Calculated properties

We ran r²SCAN+rVV10 on SF$_{6}$ adsorbed on the fluorinated α-Al$_{2}$O$_{3}$(0001) surface with a bridging F density of 15.3 nm⁻² (molecularly adsorbed at 0.73 per nm²) and found that its shortest nonbonded distance from adsorbate F to surface F is 2.93 Å and its largest change in S-F bond length on adsorption is -0.001 Å.
We ran r²SCAN+rVV10 on atomic F adsorbed on fluorinated rutile GeO2(110), with 5.6 terminal F and 5.6 bridging F per nm² (coverage 0.93 per nm²) and found that its shortest nonbonded distance from adsorbate F to surface F is 2.20 Å.